N on the O sublattice in amorphous HfO₂/amorphous SiO₂ between TiN(001) electrodes with 1.7 excess O per square nanometre, 9.2 Å from the electrode's outer plane at interface 2 (with the amorphous SiO2) and 1.6 Å from the boundary between the oxides, in the amorphous SiO2, at a site bonded to 2 Si, 8.6×10¹³ per cm² by r²SCAN (remark: one site in one model) -> charge state at the electrode's Fermi level -1 e, number of Bader electrons that the electrode gains from the defect -0.43, Bader charge of the N atom -2.26 e, length of the N atom's shortest bond, to Si 1.690 Å
Cl on O's site in a stack of amorphous Al2O3 between Ru(0001) electrodes, 8.4 Å from the electrode's outer plane at interface 1, in the amorphous Al2O3, at a site bonded to 3 Al, 10.5×10¹³ per cm² by LAK (remark: one site in one model; includes another atom's leaving its site) -> charge state at the electrode's Fermi level 1 e, number of Bader electrons that the electrode gains from the defect 0.35, Bader charge of the Cl atom -0.87 e
F on O's site in a stack of monoclinic HfO2(001) between Ti3AlC(001) electrodes, 5.4 Å from the electrode's outer plane at interface 1, in the monoclinic HfO2, at a site bonded to 3 Hf, 7.5×10¹³ per cm² by r²SCAN (remark: one site in one model; the charge is unsure) -> charge state at the electrode's Fermi level 1 e